First-principles data

Crystal  Symmetry  Method  Wavenumber of the lowest-lying optical phonon at the Brillouin zone centre (negative if imaginary) [cm-1]  Lattice thermal conductivity at 300 K, averaged over x, y and z [W/(m·K)]  Basal-plane (⊥ c) lattice thermal conductivity at T = 300 K [W/(m·K)]  c-axis phonon thermal conductivity κph at T = 300 K [W/(m·K)]  Direction-averaged lattice contribution to the thermal conductivity at 300 K with every element isotopically pure [W/(m·K)]
tetragonal AlGa2BP4  I-42m  r2SCAN meta-GGA  143.5  54.27  57.67  47.46  57.39